c-In2O3, V_In, charge 0, spin 1/2, on the In site with 6 O at a mean 2.19 Å, about C2 symmetry, nucleus: In with 5 O at 2.05 to 2.21 Å, 3.16 Å from the atom with the most spin, mean of 2 alike / PBEsol on HSE06 geometries (remark: the sign means little, as η is near 1) / e²Qq/h of ¹¹⁵In: -128 MHz
indium gallium zinc oxide InGaZnO4 in P2/m, Ag_Ga, Ga and Zn ordered in rows, charge +1, spin 1/2, about Cs symmetry, nucleus: In with 6 O at 2.13 to 2.23 Å, 4.86 Å from the atom with the most spin, mean of 2 alike / r2SCAN on HSE06 geometries (remark: the sign means little, as η is near 1) / e²Qq/h of ¹¹⁵In: 149 MHz